Crystal	Case	Method	Remark	Result
decomposition of surface-bound MoOCl<sub>3</sub> to surface-bound MoCl<sub>3</sub> and O on Mo(110) with 10.7 coadsorbed NH per nm²	simulation cell of 1.12 nm² in the surface plane	harmonic transition-state theory on RPBE//rev-vdW-DF2	the layer rearranges into a higher form than its reference, and a lower one may exist; it may split as it lands; may be too fast, as any rise to the separated fragments isn't counted; further bonds break past the saddle	log10 of the forward rate constant in s⁻¹ at 200 °C 0.8; log10 of the forward rate constant in s⁻¹ at 300 °C 2.9; log10 of the forward rate constant in s⁻¹ at 400 °C 4.3
decomposition of surface-bound CH<sub>3</sub>OH to surface-bound CH<sub>2</sub>OH and H on Rh(211) with 9.4 coadsorbed CO per nm²	simulation cell of 1.07 nm² in the surface plane	harmonic transition-state theory on optB88-vdW//rev-vdW-DF2	the same calculation in rev-vdW-DF2 missed its lab check on clean surfaces' barriers; the barrier may be far too high, as the path may not begin at the reactant's lowest pose	log10 of the forward rate constant in s⁻¹ at 200 °C 3.4; log10 of the forward rate constant in s⁻¹ at 300 °C 5.2; log10 of the forward rate constant in s⁻¹ at 400 °C 6.4; log10 of the reverse reaction rate per site in s⁻¹ at unit coverages and 300 °C 12.1
*SiCl2CH3 → *SiClCH3 + *Cl on Mo5Si3(110) (Si-terminated)	-	harmonic transition-state theory on optB88-vdW//rev-vdW-DF2	the same calculation in rev-vdW-DF2 missed its lab check on barriers	log10 of the forward rate constant in s⁻¹ at 200 °C 10.0; log10 of the forward rate constant in s⁻¹ at 300 °C 10.5; log10 of the forward rate constant in s⁻¹ at 400 °C 10.8; log10 of the reverse reaction rate per site in s⁻¹ at unit coverages and 300 °C 3.4
reaction Al(CH3CH(CH2)CH3)3* → Al(CH3CH(CH2)CH3)2* + CH3CH(CH2)CH3* on Al/Cu-terminated θ-CuAl2(101)	-	harmonic transition-state theory on rev-vdW-DF2	this method missed its lab check on barriers	log10 of the forward rate constant in s⁻¹ at 200 °C 11.0; log10 of the forward rate constant in s⁻¹ at 300 °C 11.2; log10 of the forward rate constant in s⁻¹ at 400 °C 11.3; log10 of the reverse reaction rate per site in s⁻¹ at unit coverages and 300 °C 5.7; log10 γ at 300 °C, γ = reaction probability per gas-surface collision 0.0
CH<sub>3</sub>OH* → CH<sub>2</sub>OH* + H* on Ru(0001) precovered with 5.9 O/nm²	simulation cell of 1.02 nm² in the surface plane	harmonic transition-state theory on optB88-vdW//rev-vdW-DF2	the same calculation in rev-vdW-DF2 missed its lab check on clean surfaces' barriers; the barrier may be too high, as the path starts above the reactants' lowest state	log10 of the forward rate constant in s⁻¹ at 200 °C 1.3; log10 of the forward rate constant in s⁻¹ at 300 °C 3.2; log10 of the forward rate constant in s⁻¹ at 400 °C 4.5; log10 of the reverse reaction rate per site in s⁻¹ at unit coverages and 300 °C 8.3
the reaction MoOI2* → MoOI* + I* on Mo/Si-terminated tetragonal MoSi2(110)	-	harmonic transition-state theory on RPBE//rev-vdW-DF2	the saddle has no imaginary mode on a rigid slab	log10 of the forward rate constant in s⁻¹ at 200 °C 8.5; log10 of the forward rate constant in s⁻¹ at 300 °C 9.2; log10 of the forward rate constant in s⁻¹ at 400 °C 9.7; log10 of the reverse reaction rate per site in s⁻¹ at unit coverages and 300 °C 9.0
elementary step cyclo[CH<sub>2</sub>CH<sub>2</sub>CH<sub>2</sub>CH<sub>2</sub>CH<sub>2</sub>CH<sub>2</sub>CH<sub>2</sub>CH]* → cyclo[CH<sub>2</sub>CH<sub>2</sub>CH<sub>2</sub>CH<sub>2</sub>CH<sub>2</sub>CH<sub>2</sub>CHCH]* + H* on the Ir(100) surface	-	harmonic transition-state theory on rev-vdW-DF2	this method missed its lab check on barriers	log10 of the forward rate constant in s⁻¹ at 200 °C 11.9; log10 of the forward rate constant in s⁻¹ at 300 °C 12.1; log10 of the forward rate constant in s⁻¹ at 400 °C 12.2; log10 of the reverse reaction rate per site in s⁻¹ at unit coverages and 300 °C 4.9
reaction TiCp2* → Ti(cyclo[CCHCHCHCH])(Cp)* + H* on Si-terminated C49-TiSi2(021) (axes a < c < b)	-	harmonic transition-state theory on rev-vdW-DF2	this method missed its lab check on barriers; the surface itself rearranges	log10 of the forward rate constant in s⁻¹ at 200 °C 11.6; log10 of the forward rate constant in s⁻¹ at 300 °C 11.9; log10 of the forward rate constant in s⁻¹ at 400 °C 12.0; log10 of the reverse reaction rate per site in s⁻¹ at unit coverages and 300 °C 1.2
NiCl<sub>2</sub>* → NiCl* + Cl* on I-precovered Ni/Si-terminated NiSi(111) (5.2 I/nm²)	simulation cell of 1.16 nm² in the surface plane	harmonic transition-state theory on RPBE//rev-vdW-DF2	the layer rearranges into a higher form than its reference, and a lower one may exist; it may split as it lands; the barrier may be too high, as the path starts above the reactants' lowest state; the saddle has no imaginary mode on a rigid slab; the saddle is mainly another motion than the bond's breaking	log10 of the forward rate constant in s⁻¹ at 200 °C 8.5; log10 of the forward rate constant in s⁻¹ at 300 °C 9.2; log10 of the forward rate constant in s⁻¹ at 400 °C 9.8
elementary step AlH(CH<sub>3</sub>)<sub>2</sub>* → Al(CH<sub>3</sub>)<sub>2</sub>* + H* on RuAl(100) (Al termination) with CO pre-adsorbed at 11.2 per nm²	simulation cell of 1.07 nm² in the surface plane	harmonic transition-state theory on RPBE//rev-vdW-DF2	an adsorbed state may be short-lived; the surface itself rearranges; the layer rearranges into a higher form than its reference, and a lower one may exist; the reactant is unbound in this method, so this means little	log10 of the forward rate constant in s⁻¹ at 200 °C -27.1; log10 of the forward rate constant in s⁻¹ at 300 °C -20.6; log10 of the forward rate constant in s⁻¹ at 400 °C -16.1
Hf(NH<sub>3</sub>)Cl<sub>3</sub>* → Hf(HCl)(NH<sub>2</sub>)Cl<sub>2</sub>* on Hf/N-terminated HfN(100)	-	harmonic transition-state theory on RPBE//rev-vdW-DF2	-	log10 of the forward rate constant in s⁻¹ at 200 °C -3.4; log10 of the forward rate constant in s⁻¹ at 300 °C -0.6; log10 of the forward rate constant in s⁻¹ at 400 °C 1.4; lg(k<sub>rev</sub>/s⁻¹) at 300 °C 11.9
hydrogen transfer from adsorbed Hf(CH<sub>3</sub>) to the Si-terminated HfSi(210) surface (b < c < a setting) to form adsorbed Hf(CH<sub>2</sub>)	-	harmonic transition-state theory on r2SCAN+rVV10//rev-vdW-DF2	the same calculation in rev-vdW-DF2 missed its lab check on barriers	log10 of the forward rate constant in s⁻¹ at 200 °C 2.7; log10 of the forward rate constant in s⁻¹ at 300 °C 4.5; log10 of the forward rate constant in s⁻¹ at 400 °C 5.7; log10 of the reverse reaction rate per site in s⁻¹ at unit coverages and 300 °C 8.0
surface reaction ZrBr<sub>4</sub>* + AlH<sub>2</sub>* → AlH<sub>2</sub>Br* + ZrBr<sub>3</sub>* on Al-terminated D0_23-ZrAl<sub>3</sub>(110)	-	harmonic transition-state theory on RPBE//rev-vdW-DF2	-	log10(k<sub>f</sub>/s⁻¹) at 200 °C, per site at unit coverages 7.8; log10(k<sub>f</sub>/s⁻¹) at 300 °C, per site at unit coverages 8.6; log10(k<sub>f</sub>/s⁻¹) at 400 °C, per site at unit coverages 9.1; log10 of the reverse reaction rate per site in s⁻¹ at unit coverages and 300 °C 9.0
Mo(NH<sub>3</sub>)P(PF<sub>3</sub>)<sub>4</sub>_ads → Mo(NH<sub>3</sub>)P(PF<sub>3</sub>)<sub>3</sub>_ads + PF<sub>3</sub>_ads on Mo<sub>2</sub>N(001) (β phase, Mo/N surface termination)	-	harmonic transition-state theory on r2SCAN+rVV10//rev-vdW-DF2	the same calculation in rev-vdW-DF2 missed its lab check on barriers	log10 of the forward rate constant in s⁻¹ at 200 °C 3.8; log10 of the forward rate constant in s⁻¹ at 300 °C 5.6; log10 of the forward rate constant in s⁻¹ at 400 °C 6.8; log10 of the reverse reaction rate per site in s⁻¹ at unit coverages and 300 °C -3.5
decomposition of surface-bound CH<sub>3</sub>NH to surface-bound CH<sub>2</sub>NH and hydrogen adatom on Pt(111)	-	harmonic transition-state theory on optB88-vdW//rev-vdW-DF2	the same calculation in rev-vdW-DF2 missed its lab check on barriers	log10 of the forward rate constant in s⁻¹ at 200 °C 7.8; log10 of the forward rate constant in s⁻¹ at 300 °C 8.8; log10 of the forward rate constant in s⁻¹ at 400 °C 9.4; log10 of the reverse reaction rate per site in s⁻¹ at unit coverages and 300 °C 7.1
reaction CoCp(CO)2* → CoCp(CO)* + CO* on Co/Si-terminated CoSi2(110)	-	harmonic transition-state theory on r2SCAN+rVV10//rev-vdW-DF2	the same calculation in rev-vdW-DF2 missed its lab check on barriers; it probably has a faster way to split	log10 of the forward rate constant in s⁻¹ at 200 °C 7.8; log10 of the forward rate constant in s⁻¹ at 300 °C 8.7; log10 of the forward rate constant in s⁻¹ at 400 °C 9.4; log10 of the reverse reaction rate per site in s⁻¹ at unit coverages and 300 °C -3.2; log10 γ at 300 °C, γ = reaction probability per gas-surface collision 0.0
elementary step CH<sub>3</sub>OH* → CH<sub>3</sub>O* + H* on the Si-terminated ZrSi<sub>2</sub>(021) surface, axes c < a < b	-	harmonic transition-state theory on RPBE//rev-vdW-DF2	-	log10 of the forward rate constant in s⁻¹ at 200 °C 10.2; log10 of the forward rate constant in s⁻¹ at 300 °C 10.7; log10 of the forward rate constant in s⁻¹ at 400 °C 11.1; log10 of the reverse reaction rate per site in s⁻¹ at unit coverages and 300 °C -1.1; log10 γ at 300 °C, γ = reaction probability per gas-surface collision -4.3
the reaction CH3CHCH2* → CH2CHCH2* + H* on Al/Co-terminated CoAl(110) precovered with 6.6 AlCl per nm²	0.91 nm² cell	harmonic transition-state theory on r2SCAN+rVV10//rev-vdW-DF2	the same calculation in rev-vdW-DF2 missed its lab check on clean surfaces' barriers; the layer rearranges into a higher form than its reference, and a lower one may exist; the slab's lower magnetic state isn't used	log10 of the forward rate constant in s⁻¹ at 200 °C -0.3; log10 of the forward rate constant in s⁻¹ at 300 °C 2.0; log10 of the forward rate constant in s⁻¹ at 400 °C 3.7; log10 of the reactive uptake coefficient at 300 °C, excluding site blocking by the layer -10.3
Ti(CH<sub>3</sub>)Cl<sub>3</sub>* + H* → Ti(CH<sub>3</sub>)Cl<sub>2</sub>* + HCl* step on the (100) surface of TiN with mixed N/Ti termination	-	harmonic transition-state theory on r2SCAN+rVV10//rev-vdW-DF2	the same calculation in rev-vdW-DF2 missed its lab check on barriers; freeing the products takes more than this barrier; the path's real top is probably higher; only an estimate, as no saddle converged; a reactant or product has no intact minimum	log10(k<sub>f</sub>/s⁻¹) at 200 °C, per site at unit coverages -11.1; log10(k<sub>f</sub>/s⁻¹) at 300 °C, per site at unit coverages -6.4; log10(k<sub>f</sub>/s⁻¹) at 400 °C, per site at unit coverages -3.1